Relaxed structures from a DFT study of these cases:
- an S vacancy with added 2 H near the interface of amorphous HfO2 on monolayer WS2
- an S vacancy near the interface of amorphous HfO2 on monolayer WS2

They can include metastable forms and reference structures, such as a clean host or a free molecule. Learned potentials proposed many of the starting structures, and made any amorphous part.

A periodic cell (H10Hf46O96S31W16, charge +1, net moment 1 μB), relaxed in r2SCAN+rVV10:
199
Lattice="12.6808 0 0 0 10.9819 0 0 0 19.6542" pbc="T T T"
S 1.327 1.387 1.504
S 7.699 1.377 1.486
S 10.871 1.378 1.522
S 6.095 4.137 1.521
S 9.309 4.125 1.507
S 12.492 4.105 1.534
S 1.394 6.824 1.546
S 10.886 6.847 1.498
S 7.677 6.882 1.524
S 2.961 9.563 1.518
S 9.279 9.625 1.528
S 12.477 9.595 1.494
S 4.504 1.365 1.565
S 2.985 4.093 1.585
S 4.516 6.872 1.595
S 6.099 9.649 1.565
W 10.89 8.683 3.047
W 2.86 0.421 3.068
W 12.449 0.441 3.072
W 9.276 0.475 3.073
W 6.145 0.559 3.083
W 1.375 3.166 3.12
W 4.621 3.165 3.109
W 7.712 3.216 3.051
W 10.885 3.21 3.084
W 2.961 5.919 3.145
W 12.468 5.936 3.087
W 6.125 5.955 3.114
W 9.282 5.962 3.061
W 1.369 8.667 3.082
W 4.523 8.716 3.133
W 7.682 8.714 3.09
H 5.296 1.775 4.176
H 3.748 1.007 4.385
S 10.856 1.369 4.633
S 9.291 4.136 4.626
S 7.715 6.886 4.65
S 10.862 6.861 4.611
S 9.303 9.597 4.596
S 12.457 9.582 4.612
S 1.324 1.334 4.651
S 7.717 1.421 4.652
S 3.012 4.034 4.679
S 6.167 4.109 4.665
S 12.464 4.116 4.654
S 1.361 6.846 4.67
S 4.551 6.869 4.688
S 2.92 9.609 4.661
S 6.106 9.704 4.66
H 9.018 10.099 6.723
H 11.124 7.432 7.126
O 2.434 2.026 7.206
H 9.001 3.42 7.184
O 12.02 2.575 7.316
O 11.832 10.649 7.259
H 6.254 5.434 7.449
O 12.049 7.513 7.388
O 9.089 10.814 7.364
O 6.67 6.31 7.545
Hf 10.681 1.2 7.592
O 1.549 4.769 7.602
O 3.592 6.635 7.611
O 5.283 3.889 7.778
O 4.261 9.795 7.823
O 8.912 2.808 7.935
O 1.856 9.779 7.963
Hf 3.05 0.522 8.325
O 5.122 1.099 8.253
Hf 0.999 2.858 8.338
Hf 3.552 4.743 8.272
O 10.964 4.985 8.351
Hf 12.602 9.289 8.423
O 7.519 8.98 8.486
Hf 0.058 5.821 8.58
Hf 3.209 8.222 8.646
Hf 6.538 2.598 8.672
Hf 5.93 10.212 8.858
O 1.248 7.516 9.06
O 7.451 0.688 9.263
O 0.984 1.118 9.299
Hf 7.154 7.044 9.27
O 9.066 6.437 9.435
O 10.649 8.848 9.419
Hf 9.045 10.062 9.432
O 10.438 0.711 9.477
O 2.934 3.2 9.566
O 7.423 4.413 9.564
Hf 9.556 4.405 9.63
O 5.247 8.086 9.582
O 0.553 4.261 9.909
O 3.652 5.565 10.149
O 3.115 0.185 10.326
O 0.395 9.703 10.37
O 5.892 2.551 10.532
O 12.138 6.549 10.455
O 11.075 3.194 10.59
O 3.009 8.29 10.779
O 5.739 10.579 10.79
O 8.39 8.545 10.865
O 8.507 2.666 11.028
Hf 10.162 7.356 10.96
O 6.455 6.234 11.105
Hf 1.113 0.53 11.2
Hf 0.834 7.934 11.192
Hf 4.569 6.968 11.32
O 8.825 10.938 11.335
Hf 7.049 1.078 11.445
Hf 10.26 1.58 11.352
Hf 2.884 4.001 11.438
O 10.205 5.341 11.398
Hf 6.796 4.176 11.568
Hf 12.151 4.678 11.649
Hf 3.987 10.191 11.868
O 1.472 5.45 11.967
O 1.74 2.316 12.093
O 11.59 8.27 12.146
O 11.997 0.768 12.229
O 4.829 4.287 12.277
O 5.195 8.608 12.497
O 2.025 10.255 12.504
Hf 8.216 9.307 12.782
O 9.235 7.403 13.007
O 4.493 0.639 13.062
O 6.805 2.454 13.056
O 8.146 4.695 13.052
O 1.464 7.898 13.051
O 3.716 6.569 13.168
O 7.089 10.89 13.201
O 9.761 1.708 13.328
O 12.26 3.587 13.381
O 9.911 9.841 13.549
O 2.743 4.036 13.683
O 12.15 6.159 13.654
Hf 1.752 6.084 14.002
Hf 11.021 7.949 14.08
Hf 11.137 0.371 14.169
Hf 1.29 2.607 14.153
O 5.981 5.971 14.216
Hf 8.492 3.038 14.302
Hf 8.015 6.302 14.412
Hf 4.994 7.772 14.352
O 7.15 8.336 14.416
Hf 1.572 9.466 14.398
Hf 5.852 0.908 14.464
Hf 4.599 4.484 14.452
O 12.212 9.594 14.586
O 1.677 0.56 14.687
O 3.529 9.125 14.855
O 4.752 2.528 15.155
Hf 11.526 4.795 15.179
O 9.954 6.184 15.151
O 0.902 4.577 15.334
O 12.406 1.779 15.375
O 1.358 7.546 15.395
O 10.144 3.289 15.485
O 7.775 4.547 15.539
O 3.395 5.821 15.498
O 7.481 1.81 15.556
O 5.679 10.323 15.699
O 10.14 0.56 15.846
O 9.867 8.736 15.91
O 2.234 2.616 16.128
O 11.948 6.597 16.389
O 5.213 7.816 16.384
O 7.814 6.95 16.5
O 5.254 4.522 16.636
Hf 7.056 8.917 16.604
Hf 1.247 0.742 16.736
O 1.612 9.691 16.664
Hf 3.866 9.531 16.868
Hf 11.184 2.118 17.061
Hf 4.2 2.487 17.12
Hf 10.129 7.127 17.121
O 11.79 4.124 17.179
O 8.04 10.55 17.218
O 3.31 0.554 17.328
Hf 1.192 4.01 17.304
Hf 0.793 7.752 17.253
O 12.033 0.147 17.444
Hf 7.157 5.096 17.351
Hf 10.221 10.2 17.385
Hf 7.711 1.586 17.521
Hf 3.77 6.008 17.462
O 3.039 7.935 17.832
O 1.584 5.949 17.87
O 5.768 1.599 17.958
O 0.512 2.244 18.038
O 11.566 8.473 17.964
O 3.212 4.022 18.085
O 9.708 1.316 18.232
O 7.782 3.468 18.19
O 5.625 9.443 18.176
O 9.138 5.685 18.266
O 8.914 8.519 18.286
H 5.826 10.317 18.545
H 9.518 4.869 18.614
O 5.635 6.145 18.554
H 5.79 7.021 18.931
H 8.786 8.302 19.214

A periodic cell (H10Hf46O96S31W16, charge +2), relaxed in r2SCAN+rVV10:
199
Lattice="12.6808 0 0 0 10.9819 0 0 0 19.6542" pbc="T T T"
S 1.348 1.36 1.509
S 7.725 1.378 1.47
S 10.887 1.365 1.521
S 6.053 4.086 1.538
S 9.269 4.091 1.52
S 12.452 4.119 1.516
S 7.668 6.815 1.519
S 10.871 6.84 1.504
S 6.097 9.542 1.526
S 9.294 9.595 1.519
S 12.49 9.596 1.512
S 4.531 1.35 1.559
S 2.942 4.126 1.557
S 1.38 6.864 1.555
S 4.505 6.856 1.593
S 2.957 9.632 1.557
W 6.19 0.409 3.042
W 12.454 0.439 3.086
W 2.902 0.546 3.089
W 9.284 0.451 3.052
W 4.435 3.149 3.1
W 1.342 3.19 3.091
W 7.672 3.167 3.065
W 10.867 3.2 3.078
W 2.935 5.94 3.146
W 6.099 5.91 3.109
W 9.268 5.927 3.063
W 12.45 5.942 3.085
W 1.381 8.697 3.105
W 4.535 8.697 3.13
W 7.689 8.657 3.068
W 10.895 8.676 3.052
H 3.757 1.765 4.179
H 5.299 0.975 4.361
S 7.709 1.349 4.624
S 10.847 1.357 4.626
S 6.064 4.031 4.634
S 9.26 4.102 4.625
S 12.437 4.118 4.644
S 7.7 6.836 4.641
S 10.849 6.849 4.611
S 9.297 9.576 4.582
S 12.456 9.588 4.627
S 1.329 1.383 4.66
S 2.915 4.079 4.688
S 1.346 6.864 4.674
S 4.541 6.854 4.685
S 6.149 9.606 4.654
S 2.966 9.686 4.652
H 9.053 10.09 6.73
O 2.437 2.021 7.178
H 9.034 3.422 7.189
H 11.103 7.429 7.178
O 11.841 10.648 7.239
O 12.036 2.572 7.288
H 6.273 5.437 7.442
O 12.044 7.513 7.375
O 9.107 10.818 7.358
O 6.693 6.312 7.53
Hf 10.694 1.202 7.604
O 1.561 4.772 7.591
O 3.602 6.64 7.595
O 5.294 3.893 7.772
O 4.272 9.8 7.815
O 8.939 2.8 7.93
O 1.867 9.785 7.947
O 5.132 1.102 8.248
Hf 3.062 0.524 8.321
Hf 1.006 2.862 8.332
Hf 3.567 4.749 8.274
O 10.975 4.985 8.341
Hf 12.612 9.29 8.416
O 7.533 8.982 8.481
Hf 0.07 5.824 8.576
Hf 3.22 8.227 8.637
Hf 6.549 2.598 8.671
Hf 5.943 10.213 8.855
O 1.256 7.525 9.043
O 7.465 0.69 9.258
O 0.993 1.121 9.287
Hf 7.17 7.045 9.265
O 9.081 6.437 9.432
O 10.662 8.845 9.409
Hf 9.059 10.06 9.434
O 10.464 0.702 9.483
O 2.94 3.194 9.547
O 7.439 4.41 9.556
Hf 9.571 4.405 9.629
O 5.26 8.087 9.572
O 0.559 4.261 9.893
O 3.668 5.559 10.146
O 3.124 0.184 10.319
O 0.405 9.708 10.36
O 5.904 2.553 10.53
O 12.157 6.548 10.453
O 11.091 3.191 10.584
O 3.02 8.288 10.768
O 5.75 10.581 10.785
O 8.406 8.544 10.862
O 8.522 2.668 11.027
Hf 10.178 7.354 10.959
O 6.467 6.233 11.096
Hf 1.123 0.531 11.194
Hf 0.848 7.941 11.186
Hf 4.582 6.971 11.315
O 8.84 10.939 11.334
Hf 7.062 1.078 11.444
Hf 10.274 1.58 11.356
Hf 2.906 3.99 11.438
O 10.222 5.34 11.394
Hf 6.812 4.177 11.566
Hf 12.169 4.675 11.647
Hf 4 10.195 11.865
O 1.492 5.433 11.962
O 1.755 2.314 12.086
O 11.605 8.274 12.142
O 12.012 0.768 12.232
O 4.846 4.284 12.277
O 5.205 8.608 12.492
O 2.034 10.252 12.495
Hf 8.234 9.308 12.781
O 9.252 7.403 13.006
O 1.479 7.893 13.044
O 4.505 0.643 13.057
O 6.821 2.453 13.055
O 8.161 4.695 13.052
O 3.733 6.567 13.166
O 7.101 10.887 13.196
O 9.776 1.707 13.331
O 12.274 3.581 13.379
O 12.166 6.154 13.646
O 9.927 9.841 13.554
O 2.763 4.029 13.679
Hf 1.771 6.08 13.995
Hf 11.04 7.948 14.076
Hf 11.153 0.37 14.171
Hf 1.307 2.604 14.15
O 5.998 5.971 14.219
Hf 8.507 3.037 14.302
Hf 5.011 7.772 14.348
Hf 4.618 4.481 14.45
Hf 8.032 6.301 14.41
O 7.167 8.337 14.415
Hf 1.589 9.464 14.392
Hf 5.867 0.909 14.459
O 12.229 9.592 14.587
O 1.693 0.559 14.685
O 3.547 9.127 14.851
O 4.772 2.528 15.159
Hf 11.544 4.793 15.173
O 9.971 6.183 15.15
O 0.92 4.574 15.329
O 12.425 1.778 15.38
O 1.381 7.543 15.39
O 10.161 3.287 15.488
O 7.793 4.546 15.543
O 3.411 5.813 15.498
O 7.496 1.808 15.557
O 5.697 10.325 15.699
O 10.158 0.562 15.855
O 9.886 8.737 15.916
O 2.254 2.614 16.129
O 11.966 6.599 16.383
O 5.23 7.818 16.386
O 7.831 6.95 16.503
O 5.271 4.521 16.645
Hf 7.073 8.921 16.598
Hf 1.266 0.74 16.735
O 1.631 9.689 16.662
Hf 3.88 9.529 16.863
Hf 11.204 2.119 17.062
Hf 4.218 2.484 17.122
Hf 10.145 7.122 17.117
O 11.809 4.124 17.178
Hf 0.813 7.75 17.247
O 8.061 10.549 17.226
O 3.327 0.553 17.332
Hf 1.211 4.009 17.3
Hf 7.171 5.097 17.351
Hf 10.24 10.196 17.388
O 12.052 0.146 17.451
Hf 7.73 1.587 17.519
Hf 3.788 6.006 17.46
O 3.057 7.934 17.837
O 1.603 5.947 17.874
O 5.788 1.591 17.967
O 0.532 2.245 18.046
O 11.586 8.466 17.972
O 3.23 4.017 18.095
O 9.728 1.316 18.243
O 7.798 3.469 18.195
O 5.639 9.466 18.174
O 9.158 5.686 18.28
O 8.933 8.513 18.292
H 5.835 10.364 18.492
H 9.537 4.854 18.588
O 5.65 6.157 18.562
H 5.803 7.054 18.889
H 8.807 8.262 19.211

A periodic cell (H10Hf46O96S31W16, charge +2), relaxed in r2SCAN+rVV10:
199
Lattice="12.6808 0 0 0 10.9819 0 0 0 19.6542" pbc="T T T"
S 1.337 1.356 1.52
S 4.495 1.376 1.546
S 7.64 1.357 1.546
S 2.94 4.098 1.544
S 9.302 4.113 1.526
S 12.48 4.079 1.549
S 6.134 4.162 1.479
S 1.358 6.821 1.539
S 10.875 6.847 1.512
S 7.686 6.9 1.517
S 2.922 9.542 1.5
S 12.447 9.599 1.514
S 10.855 1.361 1.557
S 4.501 6.857 1.559
S 9.265 9.639 1.553
S 6.088 9.672 1.58
W 2.914 0.345 3.048
W 4.625 3.24 3.047
W 12.456 0.434 3.101
W 6.022 0.531 3.146
W 9.245 0.475 3.107
W 1.392 3.161 3.122
W 7.691 3.227 3.062
W 10.873 3.196 3.104
W 2.943 5.91 3.116
W 12.457 5.921 3.093
W 6.119 5.965 3.085
W 9.272 5.961 3.067
W 1.345 8.656 3.086
W 4.508 8.682 3.1
W 7.668 8.716 3.101
W 10.872 8.677 3.069
H 4.254 0.575 4.17
H 5.157 1.982 4.194
S 1.405 1.311 4.636
S 6.149 4.146 4.646
S 9.276 4.133 4.635
S 10.854 6.847 4.621
S 7.696 6.881 4.644
S 9.281 9.594 4.617
S 12.446 9.573 4.628
S 7.644 1.418 4.669
S 10.846 1.363 4.656
S 3.025 4.047 4.66
S 12.472 4.094 4.659
S 1.355 6.826 4.661
S 4.536 6.856 4.659
S 2.924 9.56 4.654
S 6.067 9.654 4.678
H 9.063 10.095 6.746
O 2.438 2.014 7.175
H 9.043 3.421 7.194
H 11.102 7.424 7.188
O 11.84 10.643 7.243
O 12.04 2.574 7.295
H 6.281 5.432 7.449
O 12.045 7.51 7.376
O 9.105 10.828 7.367
O 6.696 6.311 7.531
Hf 10.702 1.203 7.614
O 1.567 4.771 7.587
O 3.608 6.642 7.588
O 5.302 3.89 7.765
O 4.275 9.799 7.813
O 8.947 2.8 7.935
O 1.869 9.782 7.945
O 5.136 1.1 8.248
Hf 3.065 0.521 8.321
Hf 1.014 2.861 8.331
Hf 3.573 4.75 8.262
O 10.979 4.985 8.343
Hf 12.615 9.287 8.418
O 7.537 8.984 8.481
Hf 0.076 5.822 8.576
Hf 3.224 8.224 8.636
Hf 6.553 2.596 8.673
Hf 5.945 10.213 8.858
O 1.26 7.521 9.042
O 7.467 0.69 9.262
O 0.997 1.12 9.288
Hf 7.173 7.048 9.264
O 9.084 6.436 9.432
O 10.663 8.844 9.409
Hf 9.061 10.063 9.44
O 10.471 0.699 9.492
O 2.949 3.193 9.539
O 7.442 4.407 9.556
Hf 9.573 4.404 9.632
O 5.262 8.087 9.571
O 0.568 4.26 9.895
O 3.669 5.561 10.136
O 3.127 0.181 10.319
O 0.409 9.704 10.36
O 5.906 2.553 10.531
O 12.158 6.548 10.45
O 11.095 3.192 10.585
O 3.023 8.285 10.768
O 5.754 10.581 10.787
O 8.408 8.545 10.863
O 8.525 2.668 11.031
Hf 10.18 7.355 10.96
O 6.471 6.234 11.093
Hf 1.124 0.529 11.194
Hf 0.851 7.937 11.187
Hf 4.584 6.966 11.314
O 8.842 10.94 11.339
Hf 7.064 1.079 11.447
Hf 10.278 1.582 11.361
Hf 2.903 3.993 11.428
O 10.225 5.34 11.395
Hf 6.814 4.178 11.565
Hf 12.171 4.676 11.647
Hf 4.003 10.192 11.866
O 1.494 5.441 11.957
O 1.756 2.316 12.081
O 11.608 8.272 12.142
O 12.015 0.768 12.235
O 4.845 4.291 12.268
O 5.209 8.605 12.489
O 2.038 10.254 12.495
Hf 8.236 9.308 12.783
O 9.254 7.404 13.006
O 1.481 7.895 13.044
O 4.51 0.64 13.058
O 6.819 2.456 13.056
O 8.163 4.696 13.052
O 3.734 6.568 13.164
O 7.104 10.888 13.201
O 9.778 1.707 13.335
O 12.277 3.582 13.377
O 12.169 6.154 13.642
O 9.93 9.84 13.556
O 2.763 4.03 13.673
Hf 1.773 6.081 13.994
Hf 1.309 2.605 14.148
Hf 11.044 7.947 14.079
Hf 11.156 0.369 14.176
O 6 5.969 14.214
Hf 8.51 3.039 14.303
Hf 5.012 7.77 14.346
Hf 4.619 4.481 14.444
Hf 8.034 6.302 14.41
O 7.168 8.337 14.415
Hf 1.593 9.466 14.392
Hf 5.869 0.91 14.461
O 12.233 9.591 14.59
O 1.696 0.561 14.684
O 3.554 9.132 14.848
O 4.774 2.53 15.156
Hf 11.546 4.795 15.172
O 9.972 6.184 15.15
O 0.922 4.576 15.326
O 12.426 1.779 15.379
O 1.392 7.545 15.388
O 10.164 3.289 15.488
O 7.797 4.549 15.543
O 3.414 5.813 15.494
O 7.499 1.809 15.557
O 5.701 10.33 15.709
O 10.158 0.563 15.857
O 9.885 8.74 15.92
O 2.257 2.616 16.127
O 11.97 6.609 16.37
O 5.232 7.817 16.381
O 7.835 6.954 16.506
O 5.276 4.524 16.643
Hf 7.077 8.922 16.597
Hf 1.269 0.743 16.734
O 1.637 9.692 16.66
Hf 3.886 9.533 16.862
Hf 11.206 2.122 17.062
Hf 4.221 2.489 17.119
Hf 10.152 7.125 17.119
O 11.811 4.131 17.177
Hf 0.818 7.753 17.244
O 8.062 10.548 17.236
O 3.331 0.555 17.332
Hf 1.214 4.012 17.297
Hf 7.176 5.098 17.35
Hf 10.244 10.199 17.392
O 12.056 0.148 17.451
Hf 7.732 1.587 17.519
Hf 3.792 6.01 17.455
O 3.063 7.937 17.838
O 1.606 5.951 17.869
O 5.79 1.602 17.968
O 0.533 2.249 18.039
O 11.597 8.466 17.971
O 3.234 4.023 18.09
O 9.729 1.321 18.244
O 7.8 3.47 18.199
O 5.648 9.435 18.183
O 9.162 5.688 18.28
O 8.953 8.517 18.305
H 5.855 10.316 18.534
H 9.543 4.856 18.585
O 5.656 6.168 18.559
H 5.808 7.076 18.855
H 8.827 8.257 19.221

A periodic cell (H10Hf46O96S31W16, charge +2), relaxed in r2SCAN+rVV10:
199
Lattice="12.6808 0 0 0 10.9819 0 0 0 19.6542" pbc="T T T"
S 1.392 1.391 1.489
S 7.806 1.39 1.458
S 10.954 1.378 1.506
S 9.363 4.123 1.508
S 12.552 4.126 1.521
S 10.956 6.848 1.502
S 7.734 6.851 1.534
S 3.039 9.596 1.546
S 9.36 9.605 1.519
S 12.565 9.589 1.5
S 4.594 1.363 1.556
S 3.069 4.1 1.611
S 6.125 4.105 1.567
S 1.478 6.84 1.568
S 4.588 6.866 1.625
S 6.168 9.603 1.553
W 6.276 0.526 3.042
W 9.362 0.466 3.048
W 10.97 8.686 3.047
W 12.519 0.441 3.066
W 2.919 0.513 3.057
W 1.425 3.181 3.106
W 7.779 3.196 3.054
W 10.951 3.214 3.069
W 6.187 5.935 3.139
W 12.535 5.945 3.092
W 9.349 5.954 3.063
W 1.456 8.688 3.103
W 7.756 8.699 3.083
W 4.614 3.101 3.161
W 3.027 5.929 3.175
W 4.607 8.718 3.151
H 3.766 1.504 4.225
H 5.452 1.547 4.214
S 1.379 1.367 4.65
S 7.817 1.395 4.633
S 10.925 1.37 4.613
S 9.358 4.126 4.62
S 12.519 4.119 4.646
S 10.93 6.864 4.61
S 9.38 9.597 4.585
S 12.528 9.594 4.617
S 3.034 4.041 4.704
S 6.207 4.059 4.673
S 1.425 6.861 4.686
S 4.625 6.872 4.712
S 7.788 6.875 4.657
S 3.017 9.684 4.654
S 6.207 9.701 4.657
H 9.053 10.089 6.733
O 2.42 2.022 7.178
H 9.024 3.425 7.19
H 11.086 7.432 7.184
O 11.82 10.645 7.234
O 12.019 2.575 7.291
H 6.259 5.438 7.444
O 12.028 7.515 7.38
O 9.087 10.823 7.355
O 6.679 6.314 7.527
Hf 10.68 1.203 7.605
O 1.545 4.774 7.59
O 3.587 6.643 7.591
O 5.278 3.895 7.767
O 4.256 9.802 7.815
O 8.925 2.802 7.929
O 1.851 9.787 7.945
O 5.116 1.104 8.245
Hf 3.047 0.525 8.32
Hf 0.99 2.865 8.333
Hf 3.55 4.751 8.268
O 10.96 4.987 8.342
Hf 12.597 9.293 8.415
O 7.518 8.983 8.481
Hf 0.054 5.826 8.578
Hf 3.204 8.228 8.636
Hf 6.533 2.6 8.67
Hf 5.928 10.215 8.853
O 1.24 7.527 9.044
O 7.449 0.692 9.256
O 0.975 1.122 9.286
Hf 7.153 7.047 9.263
O 9.065 6.439 9.431
O 10.645 8.847 9.408
Hf 9.042 10.062 9.434
O 10.45 0.703 9.482
O 2.925 3.195 9.543
O 7.422 4.411 9.554
Hf 9.554 4.407 9.63
O 5.243 8.088 9.57
O 0.546 4.263 9.895
O 3.65 5.561 10.142
O 3.107 0.186 10.318
O 0.388 9.71 10.359
O 5.888 2.554 10.528
O 12.14 6.551 10.453
O 11.076 3.193 10.584
O 3.004 8.29 10.767
O 5.734 10.583 10.783
O 8.389 8.547 10.861
O 8.506 2.67 11.026
Hf 10.161 7.357 10.959
O 6.45 6.235 11.094
Hf 1.105 0.533 11.194
Hf 0.831 7.944 11.186
Hf 4.565 6.971 11.314
O 8.823 10.942 11.333
Hf 7.046 1.08 11.443
Hf 10.258 1.582 11.357
Hf 2.887 3.993 11.435
O 10.205 5.342 11.394
Hf 6.794 4.179 11.565
Hf 12.152 4.678 11.648
Hf 3.983 10.196 11.864
O 1.475 5.436 11.961
O 1.737 2.317 12.084
O 11.588 8.276 12.141
O 11.995 0.77 12.232
O 4.827 4.287 12.274
O 5.188 8.609 12.49
O 2.017 10.254 12.493
Hf 8.215 9.309 12.781
O 9.234 7.405 13.005
O 1.463 7.895 13.043
O 4.487 0.643 13.057
O 6.802 2.455 13.053
O 8.143 4.697 13.051
O 3.715 6.568 13.164
O 7.083 10.889 13.195
O 9.758 1.71 13.331
O 12.257 3.583 13.379
O 12.148 6.157 13.646
O 9.908 9.843 13.553
O 2.745 4.03 13.678
Hf 1.753 6.082 13.995
Hf 11.022 7.95 14.076
Hf 11.135 0.372 14.172
Hf 1.29 2.606 14.15
O 5.98 5.971 14.216
Hf 8.49 3.04 14.302
Hf 4.992 7.772 14.347
Hf 4.6 4.482 14.449
Hf 8.014 6.303 14.41
O 7.149 8.338 14.414
Hf 1.572 9.466 14.392
Hf 5.848 0.911 14.459
O 12.212 9.595 14.586
O 1.676 0.561 14.684
O 3.53 9.129 14.85
O 9.953 6.186 15.15
O 4.754 2.53 15.158
Hf 11.526 4.795 15.174
O 0.902 4.576 15.329
O 12.407 1.779 15.379
O 1.361 7.545 15.389
O 10.143 3.289 15.487
O 7.775 4.549 15.543
O 3.394 5.817 15.496
O 7.478 1.81 15.555
O 5.68 10.329 15.702
O 10.138 0.564 15.854
O 9.867 8.74 15.915
O 2.236 2.616 16.129
O 11.948 6.6 16.383
O 5.213 7.82 16.384
O 7.813 6.952 16.503
O 5.253 4.523 16.644
Hf 7.055 8.923 16.599
Hf 1.248 0.742 16.735
O 1.614 9.691 16.661
Hf 3.864 9.531 16.864
Hf 11.186 2.12 17.061
Hf 4.2 2.487 17.121
Hf 10.128 7.125 17.117
O 11.791 4.125 17.179
Hf 0.795 7.752 17.246
O 8.042 10.551 17.229
O 3.31 0.555 17.334
Hf 1.193 4.011 17.3
O 12.034 0.148 17.45
Hf 7.154 5.099 17.351
Hf 10.222 10.198 17.389
Hf 7.713 1.589 17.517
Hf 3.77 6.007 17.459
O 3.04 7.935 17.836
O 1.584 5.949 17.872
O 5.771 1.598 17.968
O 0.514 2.246 18.046
O 11.569 8.469 17.97
O 3.211 4.019 18.094
O 9.71 1.319 18.244
O 7.781 3.471 18.198
O 5.623 9.454 18.178
O 9.14 5.688 18.278
O 8.916 8.516 18.293
H 5.823 10.343 18.514
H 9.52 4.856 18.584
O 5.632 6.157 18.564
H 5.784 7.055 18.888
H 8.786 8.266 19.212
